Computed values

At the LAK on r2SCAN geometries level, cubic BN (F-43m) with O on 3.12% of the N sites (2.7×10²¹ cm⁻³) (periodic array of neutral dopants, at the undoped r2SCAN lattice, no spin-orbit coupling) (remark: the same calculation in HSE06 missed its lab check) shows a calculated band gap change of the undoped host at the same electron concentration in a jellium background of -0.047 eV, an optical effective mass of the undoped host with the same number of electrons added in a jellium background of 0.448 m0 and an unscreened Drude plasma energy with the dopants replaced by jellium at the same free-electron density of 2.86 eV.
According to r2SCAN, interstitial C near the interface of HfO2/SiO2 on Si(001) (model 2) (0.1 Å into the amorphous SiO2 from interface 3, the second interface of SiO2 with HfO2, bonded to 2 O + 1 Si at charge +2, bonded to 1 Hf + 1 O + 1 Si at charge -1) (remark: one site in one model; shallow levels aren't counted; includes a wider rearrangement of the stack) has a most stable defect charge state with the Fermi energy at the top of the silicon valence band of 2 e and a defect charge state with the Fermi level at the Si conduction band edge of 0.00 e.
At the r2SCAN level, InAs (F-43m) with Sn on 3.12% of the As sites (5.6×10²⁰ cm⁻³) (periodic array of neutral dopants, at the undoped r2SCAN+rVV10 lattice, no spin-orbit coupling) (remark: not checked against measurements) shows a depth of the Fermi level below the VBM (pristine host, same hole density, compensating jellium) of 0.181 eV.
At the DD-r2SCAN level, Al on Ge's site next to F on O's site in rutile GeO2 in P42/mnm (in its lowest form at each charge) (remark: not checked against measurements) shows an Ω_rel at q = 0 of 0.7 Å3, a dE_f/dε for biaxial strain in the (001) plane, tension positive, q = 0 of -32 meV/% and a strain derivative of the defect formation energy under uniaxial tension along [100], charge state 0 of -8 meV/%.
At the r2SCAN ΔSCF on r2SCAN+rVV10 geometries level, an N atom (in C8H20N2OTa; bonded to 2 C and Ta) of the adsorbed product of the step O-Ta(NtBu)(NEt2)2* + H2O → O-Ta(NtBu)(NEt2)(OH)* + HNEt2 (earlier: Ta(NtBu)(NEt2)3 binds at O-H and loses NEt2 as HNEt2) on hydroxylated hexagonal La2O3(0001) (10.0 OH/nm²) (coverage 0.83 per nm²) (remark: its lab check passed, but had no case like this; one of several forms of this termination; the surface is metastable, as it has a lower form; the product may have lower forms; a little less sure, as it converged slowly) shows a BE(N 1s) relative to E_vac of the surface prior to adsorption (single-line experimental calibration) of 401.37 eV.
According to r2SCAN+rVV10, the reaction Si-C + CH3OH → Si-OCH3 + H-C of one molecule with one Si-C bond in a-SiBCN (8 at.% H, Si28B24N54C8H10 supercell) (at one 1.9 Å bond picked as typical, with the attacked Si bonded to 3 N and 1 C, and the leaving C to 2 B and 2 Si at angles of 99°, 107° and 119° to the bond, with the molecule beside it, before it reacts) (remark: the glass is a bond-switching model; other bonds change too) has a r(Si_attacked–C_leaving) of 1.89 Å, a r(Si_attacked–O_molecule) of 4.19 Å, an interatomic distance between the reacting molecule's O and the migrating H of 1.07 Å and a distance d(C–H) between the leaving and transferred atoms of 5.31 Å.
According to r2SCAN+rVV10//rev-vdW-DF2, SiH4 adsorbed on Si-terminated NbSi2(10-12) precovered with 9.1 Cl per nm² (1.53 nm² cell) (remark: the same calculation in rev-vdW-DF2 missed its lab check on clean surfaces; the surface itself rearranges; an adsorbed state may be short-lived; the layer has a lower arrangement that the search missed; the search may have missed a lower arrangement of the layer; may include a further rebuilding of the surface; it binds differently on the clean surface) has a shift in adsorption energy vs. the clean surface (positive if weaker) of 0.66 eV.
According to optB88-vdW on rev-vdW-DF2 geometries, an ordered monolayer of the thiol C11H22S (R-SH → RS* + ½ H2, R = undec-10-enyl) on bare (110)-oriented tantalum surface (4.35 molecules per nm², 1 per cell) (remark: not checked against measurements) has a grafting energy per molecule from the vapour onto the ungrafted surface (favourable when negative) of -3.84 eV.
At the binary-encounter-Bethe (BEB) theory on G0W0 levels//ωB97X-D3(BJ) level, gaseous Sn(OH) (name: hydroxotin) (remark: not checked against measurements) shows an incident electron energy at maximum ionization cross section of 60 eV.
According to r2SCAN+rVV10, the reaction Ta-N + H2 → Ta-H + H-N of one molecule with one Ta-N bond in Ta3N5 in the amorphous state (at one 2.01 Å bond picked as typical, with the attacked Ta bonded to 6 N, and the leaving N to 4 Ta at angles of 87°, 94° and 152° to the bond, at the transition state) (remark: a learned potential made the glass; the attacked bond doesn't fully break) has a Bader atomic charge Q of the attacked tantalum centre of 2.49 e, a partial charge (Bader) on the leaving N of -1.45 e, a Bader charge of the molecule-derived attacking H of -0.36 e and a net Bader charge on the transferring H of 0.22 e.
At the LDA level, a bilayer of GaSe-type Ga2SSe (S-Ga-Ga-Se from the bottom) on H-MoTe2 midway between AbA BccB and AbA CaaC stacking (sites lettered from the bottom, anions in capitals, strained to a common lattice) (remark: not checked against measurements) shows an energy relative to AbA BccB stacking of 26.14 meV per unit cell, a van der Waals gap (distance between facing atomic planes) of 3.329 Å and a Δφ (electrostatic potential in vacuum, above minus below) of 218.4 mV.
According to HISS, the point defect S_O in beta-Ga2O3 in C2/m, No. 12 (on the O site with 3 Ga neighbours at a mean 1.91 Å, net spin 0 μB at charge +4 and 1 μB at charge +3, in a metastable form at charge +4) (remark: it has rearranged away from the named sites; the same atoms are lower as another defect; a lower electronic state was found; one charge is never the lowest (negative U); one vibration describes it poorly; the host also self-traps holes; from an extrapolated curve; such barriers missed their lab check, and real ones can be far lower) has a Marcus-theory energy barrier to hole capture, initial charge +3 of 0.04 eV.
At the r2SCAN level, a silicon vacancy near the interface of SiO2 with the two polar faces of 4H-SiC in model 3 (5.8 Å into the 4H-SiC from interface 1, the Si face, (0001), of 4H-SiC against SiO2, at a site bonded to 4 C) (remark: one site in one model; the same calculation in HSE06 missed its lab check) shows a (-1/-2) charge transition level above the VBM of 4H-SiC of 2.11 eV and a (-2/-3) charge transition level above the VBM of 4H-SiC of 2.56 eV.
According to rev-vdW-DF2, Rh(CH2CHCH2)3 adsorbed on the Rh(111) surface precovered with 3.8 × 10^14 NH/cm² (1.57 nm² cell) (remark: this method missed its lab check on clean surfaces; it may split as it lands) has a shift in adsorption energy vs. the clean surface (positive if weaker) of 0.75 eV.
At the r2SCAN+rVV10 level, an antiparallel bilayer of WGe2N4 with its upper layer shifted 7/12 of the cell's long diagonal from AbBcBbA AcCbCcA stacking (sites lettered from the bottom, anions in capitals, AbBcBbA BaAcAaB is at 1/3) (remark: not checked against measurements) shows a relative stacking energy, referenced to AbBcBbA BaAcAaB of 50.68 meV per unit cell and a van der Waals gap (distance between facing atomic planes) of 2.999 Å.
According to collision-limit rate theory on PW6B95-D3(BJ)//ωB97X-D3(BJ), the gas-phase ligand exchange Cu(dmap)2 + SiH3N(CH3)2 → Cu(N(CH3)2)(dmap) + SiH3OCH(CH2N(CH3)2)(CH3) (dmap: 1-dimethylamino-2-propoxide) (remark: not checked against measurements; no saddle was found, and the real rate may be far lower; a second search found a slower path, over a saddle) has a log10 of an upper bound on the high-pressure-limit rate coefficient in cm³ molecule⁻¹ s⁻¹ at 100 °C of -14.7, a log10 of an upper bound on the high-pressure-limit rate coefficient in cm³ molecule⁻¹ s⁻¹ at 200 °C of -13.3, a log10 of an upper bound on the high-pressure-limit rate coefficient in cm³ molecule⁻¹ s⁻¹ at 300 °C of -12.3 and a log10 of an upper bound on the high-pressure-limit rate coefficient in cm³ molecule⁻¹ s⁻¹ at 400 °C of -11.7.
According to r2SCAN+rVV10, Y- and F-doped o-Hf0.5Zr0.5O2 (Pca2₁), Y on 3.12% of cation sites and F on 1.56% of anion sites (stress-free, one quasi-random Zr16Hf15YO63F cell) (remark: not checked against measurements) has a lattice parameter a of 5.259 Å, a b-axis length of 5.050 Å and a unit-cell parameter c of 5.076 Å.
According to RPBE, Zr substituting for Cu at the Σ5 (310)[001] symmetric tilt grain boundary in θ-CuAl2 (one solute atom per 0.91 nm²) (remark: not checked against measurements; a lower, rearranged form isn't counted; may depend strongly on the coverage) has a Rice-Wang change in work of separation per solute atom, solute at its most stable site on either fracture surface (negative if embrittling) of 0.01 eV.
At the r2SCAN on r2SCAN+rVV10 geometries level, the reaction Si-O + H2S → Si-SH + H-O of one molecule with one Si-O bond in amorphous SiOCN with 11% H (modelled as Si40O40N18C10H14) (at one 1.63 Å bond picked for a low transition state, with the attacked Si bonded to 4 O, and the leaving O to 2 Si at an angle of 144° to the bond) (remark: not checked against measurements; the glass is a bond-switching model) shows a reactant complex energy with respect to the isolated molecule and the empty glass of -0.32 eV.
According to r2SCAN+rVV10, the reaction Mg(C5H5)2(g) + NH2* → NH(MgC5H5)* + C5H6(g) (exchange with a surface group; the two bonds swap partners) at a surface Al atom on otherwise clean AlN(10-10) (a neighbouring N bears H, 1.23 nm² cell) (remark: not checked against measurements) has an E(separated products) − E(separated reactants) of 0.79 eV, a ΔE_rxn from the separated reactants to the adsorbed products, prior to desorption of -0.50 eV and a desorption energy of the gaseous product of 1.29 eV.
According to HSE06 on r2SCAN geometries, an O atom (bonded to 3 In and 1 Ga; 2.99 Å from the defect) at interstitial H (charge -1; as a hydroxyl; nearest metals In at 2.6 Å, Zn at 2.6 Å, In at 2.7 Å, Ga at 2.8 Å and Ga at 3.0 Å) in amorphous In-Ga-Zn-O (In:Ga:Zn = 3:2:1) (remark: such values missed their lab check; a learned potential made the glass; it may ionize in a larger cell; metals trap two of the electrons, and in HSE06 such forms are almost never as stable as charge +1) has a nuclear quadrupole coupling constant C_Q of ¹⁷O of 2.44 MHz.
At the r2SCAN+rVV10 level, a C atom (bonded to H, 2 C and Ru; one of 2 alike) of intact adsorbed tricarbonyl(1,3-cyclohexadiene)ruthenium on bare Cu(111) (coverage 1.14 per nm²) (remark: partly dissociated, with a bond stretched by over 18%; at best metastable, as a reacted form is lower) shows a C-H bond distance of 1.08 Å, a shortest C–C bond length of 1.40 Å, a d_max(C–C) of 1.51 Å, a C-Ru bond distance of 2.30 Å and a perpendicular height above the outermost heavy atom of the adsorbate-free substrate of 3.9 Å.
According to r2SCAN, one P atom captured by the Si monovacancy in TiSi2 (titanium silicide) in Cmcm, No. 63 (the lowest of the inequivalent Si sites, P next to 2 Si and 6 Ti) has a net Bader charge of phosphorus of -1.46 e and a QTAIM atomic basin volume of P of 18.7 Å3.
At the r2SCAN on HSE06 geometries level, the H_i-Si_Hf complex in polar orthorhombic HfO2 in Pca21, No. 29 (charge 0, spin 1/2, about C1 symmetry, nucleus: O with 1 Si at 1.66 Å and 2 Hf at 2.10 to 2.26 Å, 1.66 Å from the atom with the most spin) (remark: this charge is never the stable one; the electron may be partly the host's own) shows a Voronoi atomic spin population ρ of 0.051 electrons.
At the LC-ωPBE-D3(BJ)/SMD//B3LYP-D4 level, H3PO4-induced splitting of Ti(OH)3-OTi(OH)3 (TiO2 model cluster) at its Ti–O bond under aqueous conditions (no further explicit waters, etchant at 1 mol/L, a path on which the metal first binds the new group) (remark: this method missed its lab check; the change with temperature is unreliable; the metal has fewer neighbors than in many solids, so may react far more easily than its film; the metal may hold too few waters; ωB97M-V's barriers on metals are below measured ones; forms with a further bridge, which can be much lower, were left out) shows a base-10 logarithm of the per-bond Eyring rate in s⁻¹ at 80 °C and an etchant concentration of 1 mol L⁻¹ of 5.1 and a base-10 logarithm of the per-bond Eyring rate in s⁻¹ at 160 °C and an etchant concentration of 1 mol L⁻¹ of 6.4.
According to HSE06, interstitial Pt in ZnInGaO4 in R3m (remark: a lower state may be missing; spin-orbit coupling matters here, and is left out; less sure for a partly filled d or f shell; the host's gap may be too narrow; this method missed its lab check) has an ε(2+/0) − E_v of 2.41 eV and an E_c − ε(2+/0) of 0.64 eV.
At the B2GP-PLYP-D3(BJ)//ωB97X-D3(BJ) level, gas-phase GaCl2(CF3COCHCOCF3) → GaCl2 + CF3COCHCOCF3 (hfac: hexafluoroacetylacetonato) (remark: not checked against measurements) shows a BDE(0 K) of 4.65 eV.
At the scalar-relativistic PBE0 level, a neutral Lu atom interacting with a neutral Pb atom in vacuum (lowest electronic state found, spin-unrestricted) (remark: unlike r2SCAN's) shows an excess of α over β electrons at an interatomic distance of 0.7 Å of 3 and an excess of α over β electrons at an interatomic distance of 0.8 Å of 3.
At the optB86b-vdW on r2SCAN geometries level, vacancy-mediated migration of antimony in Mo3Al intermetallic in Pm-3n, No. 223 (starting from Sb on Mo's site and a vacancy of Mo, whose lowest pair has Sb moved to Al's site) (remark: not checked against measurements; the host rearranges differently round the pair and the lone vacancy) shows a solute–vacancy binding energy (positive = attractive) of 1.72 eV.
At the PBEsol ΔSCF on r2SCAN+rVV10 geometries level, an N atom (in C4H13N2Si; bonded to 2 C and Si, and to Ga of the surface) of reacted SiH(NMe2)3 (split into C4H13N2Si (on Ga and N) and C2H6N (on Ga)) on bare GaN(10-10) surface (coverage 1.01 per nm²) (remark: not checked against measurements; other products may be lower) shows a N 1s core-level shift (CLS) referenced to N with 2 C and one Si as bonded neighbors in the free tris(dimethylamino)silane (3DMAS) molecule of 0.79 eV.
At the r2SCAN level, an additional O atom in a-Ti37Al27C36 (mean over cells) (remark: not checked against measurements; the glass itself settled at a site, which makes this unsure; a site's energy may be too low, if the glass itself settled; a cell of the glass isn't fully settled; a most stable site has a host atom moved to another place, and a lower one may have been missed; a learned potential made the glass) shows a zero-point correction to the solution energy at the most stable site (from triplet O2 gas) of 0.04 eV.
At the r2SCAN level, an O atom (bonded to 2 In and 2 Ga; to 2 In and 1 Ga without the defect; 2.49 Å from the defect) at interstitial H (charge -1; as H on metal; nearest metals Ga at 1.7 Å, In at 1.9 Å, Ga at 3.0 Å, Ga at 3.3 Å and In at 3.3 Å) in amorphous In-Ga mixed oxide with a molar In-to-Ga ratio of 1:2 (remark: not checked against measurements; a learned potential made the glass; usually not the lowest form at this charge; without the cell's charged background, about 0.2 eV higher per unit of positive charge; with the core hole its sign may differ) shows a ΔE_B(O 1s, initial state) with respect to the pristine-film O average of -0.27 eV and an initial-state O 1s core-level shift (CLS) from the same atom's binding energy in the pristine structure of -0.21 eV.